Compound & System & Theory & Remark & ΔEB(O 1s, initial state) with respect to the pristine-film O average [eV] & ΔEB(O 1s, initial state) with respect to the same site in the defect-free cell [eV] \\
\hline
a-In–Ga–Zn–O with cation ratio In:Ga:Zn = 10:1:1 & O atom (bonded to 3 In; 3.25 Å from the defect) at interstitial H (charge -1; as H on metal; nearest metals In at 1.8 Å, In at 2.6 Å, In at 2.9 Å, In at 3.0 Å and In at 3.1 Å) & r2SCAN meta-GGA & not checked against measurements; a learned potential made the glass; the structure isn't a minimum in HSE06; usually not the lowest form at this charge; without the cell's charged background, about 0.2 eV higher per unit of positive charge; with the core hole its sign may differ & -0.33 & -0.21 \\